Ge-Ge bond cleavage by F⁻ in the germanium cluster model GeH2(GeH3)-GeH3 in water (4 additional explicit water molecules, 1 M etchant, direct pathway without adduct formation) was studied in ωB97M-V/SMD//B3LYP-D4 (remark: this method missed its lab check; no saddle was found, so a constrained structure stands in for it), where its free energy of TS1 (forming Ge-F, breaking Ge-Ge) relative to isolated reactants at 25 °C equals 136.7 kJ/mol and its G(TS2) − ΣG(isolated reactants) for the Ge–O bond-forming step at 25 °C equals 135.2 kJ/mol.